Task: estimate the r2SCAN result for trigonal ordered Cd<sub>0.875</sub>Zn<sub>0.125</sub>Te (space group P3m1).
Answer: lowest zone-center optical phonon frequency (negative if imaginary) 14.86 1/cm, isotropic average of the lattice thermal conductivity tensor at 300 K 3.701 W/m-K, in-plane (⊥ c) lattice thermal conductivity at 300 K 3.769 W/m-K, κ<sub>L</sub> along the c axis at 300 K 3.564 W/m-K and κ<sub>l</sub>,avg (300 K, no isotope scattering) 3.743 W/m-K

Q: What does PET-OMAD-S+D3(BJ) (machine-learned potential) give for trigonal InGa<sub>2</sub>Al<sub>3</sub>As<sub>6</sub> (space group P3m1) (+3% (0001) biaxial strain)?
A: The lowest zone-center optical phonon frequency (negative if imaginary) is 32.12 1/cm.

Task: estimate the PBEsol result for Hf6NiGe2 (space group P-62m).
Answer: lowest zone-center optical phonon frequency (negative if imaginary) 98.75 1/cm

Q: What does PBEsol give for trigonal CsLiZnF<sub>6</sub> (space group P312) (under +3% shear between [11-20] and [1-100])?
A: The lowest zone-center optical phonon frequency (negative if imaginary) is 60.24 1/cm.

Task: estimate the PBEsol result for orthorhombic Li<sub>2</sub>GeSSe<sub>2</sub> (space group Imm2).
Answer: lowest zone-center optical phonon frequency (negative if imaginary) 30.61 1/cm

Q: What does PBEsol give for tetragonal NaBiOTe (space group P4/nmm)?
A: The lowest zone-center optical phonon frequency (negative if imaginary) is 18.15 1/cm.

Task: estimate the PBEsol result for trigonal MgSb<sub>2</sub>O<sub>6</sub> (space group P-31m).
Answer: lowest zone-center optical phonon frequency (negative if imaginary) 116.5 1/cm, average high-frequency dielectric constant 3.892, direction-averaged n(0) 1.973 and birefringence n<sub>∥</sub> − n<sub>⊥</sub> relative to the optic axis -0.207
Experimentally, MgSb2O6 (bystromite, P42/mnm) has a refractive index of 1.885 (at 589 nm).

Task: estimate the LDA result for hexagonal SnCdSeTe (space group P6<sub>3</sub>mc).
Answer: lowest zone-center optical phonon frequency (negative if imaginary) 16.23 1/cm